When the Ni adatom on Ni-terminated δ-Ni2Si(100) (ideal cut, lowest-energy termination) is calculated with r2SCAN + transition-state theory with r2SCAN vibrations (remark: this method missed its lab check on pure metals' adatoms; a lower path may exist), the log10 of the defect's own diffusion coefficient in cm²/s at 300 °C (across [010]) is -14.0, the log10 of the surface mass-transport diffusivity δD in cm³/s at 100 °C (across [010], stoichiometric crystal) is -33.9, the log10 of the surface mass-transport diffusivity δD in cm³/s at 300 °C (across [010], stoichiometric crystal) is -25.2 and the log10 of the surface mass-transport diffusivity δD in cm³/s at 400 °C (across [010], stoichiometric crystal) is -22.9.
When an O atom (bonded to 1 Ga and 2 Zn; to 2 Ga and 2 Zn without the defect; 3.09 Å from the defect) at interstitial H (charge -1; as H on metal; nearest metals Zn at 1.6 Å, Zn at 1.8 Å, Ga at 2.8 Å, Ga at 2.9 Å and Ga at 3.1 Å) in amorphous oxide of Ga and Zn in the atomic ratio 1:2 is calculated with HSE06 on r2SCAN geometries (remark: such values missed their lab check; a learned potential made the glass; usually not the lowest form at this charge), the quadrupole coupling C_Q of ¹⁷O is -3.49 MHz.
We ran r2SCAN on HSE06 geometries on the Si_{i} defect in alpha-quartz SiO2 (charge +1, spin 1/2, about C1 symmetry, nucleus: O with 2 Si at 1.59 to 1.60 Å, part of the defect, 3.18 Å from the atom with the most spin) (remark: the state is in doubt; in a test radical the isotropic part was over 25% off the all-electron value) and found that its isotropic ¹⁷O hyperfine coupling a is -6.55 MHz and its axial ¹⁷O hyperfine coupling b (A∥ = a + 2b) is -2.73 MHz.
When gas-phase NiF(OH) fragmenting into Ni(OH) and atomic fluorine is calculated with PBE0-D3(BJ)//ωB97X-D3(BJ) (remark: not checked against measurements), the bond dissociation energy at 0 K is 5.06 eV.
We ran optB88-vdW//rev-vdW-DF2 on Si(CH3)3(OC(CF3)(CHC(CF3)(O))) on Ru(0001) (remark: the same calculation in rev-vdW-DF2 missed its lab check) and found that its adsorption energy (negative if bound) is -2.83 eV and its formation energy (against CH4(g), SiH4(g), H2O(g), HF(g) and H2(g)) is 6.74 eV.
When the Zr_{i} defect in baddeleyite (ZrO2) (in its lowest form at each charge) is calculated with DFT-HSE06 (remark: not checked against measurements), the change in formation energy at a hydrostatic volume change of -1.5% (charge +2, Fermi level at the valence band top) is 286 meV, the change in formation energy at a hydrostatic volume change of +1.5% (charge +2, Fermi level at the valence band top) is -324 meV, the change in formation energy at -2% biaxial strain in the (001) plane (charge +2, Fermi level at the valence band top) is 243 meV, the change in formation energy at +2% biaxial strain in the (001) plane (charge +2, Fermi level at the valence band top) is -359 meV, the change in formation energy at -1% strain under uniaxial stress along [100] (charge +2, Fermi level at the valence band top) is 8 meV and the change in formation energy at +1% strain under uniaxial stress along [100] (charge +2, Fermi level at the valence band top) is -25 meV.
We ran rev-vdW-DF2//r2SCAN+rVV10 on AlMe3 adsorbed on hydroxylated α-Al2O3(0001), with 15.3 bridging OH per nm² (coverage 0.73 per nm², intact) (remark: not checked against measurements) and found that its adsorption energy (against half a free Al2Me6 molecule) is -1.05 eV.
We ran r2SCAN with a full core hole on an O atom (neighbours Zn at 1.93 Å (which has 4 O), In at 2.05 Å (5 O), In at 2.17 Å (5 O)) in amorphous InGaZnO_x (In/Ga/Zn molar ratio 1/1/2) (defect-free, quenched sample 2, 1 eV broadening, energy scale calibrated to ZnO's measured peak) (remark: not checked against measurements; a learned potential made the glass) and found that its peak cross-section of the O K-edge absorption (1st of 2 peaks) is 1.02 Mb and its peak cross-section of the O K-edge absorption (2nd of 2 peaks) is 0.78 Mb.